formula, case, theory, remark, "theoretical carrier-induced bandgap shift at matched electron density (undoped host, uniform neutralising background) [eV]", absorption-edge blueshift for the pristine host with as many added electrons and a uniform compensating background [eV], conductivity effective mass of the undoped host with an equal electron concentration in jellium [m_0], unscreened plasma frequency of the undoped host with the same number of electrons in a jellium background [eV]
"MgZnO2 (Pmc2₁) with H replacing 1.56% of the O atoms, a dopant density of 6.6×10²⁰ cm⁻³", "ordered alloy, periodic array of neutral dopants, site beside 2 Mg and 2 Zn, at the undoped r2SCAN lattice, site symmetry m, no spin-orbit coupling", r2SCAN, "the same calculation in HSE06 missed its lab check; another form is close in energy, and other methods may prefer it", -0.014, 0.747, 0.438, 1.44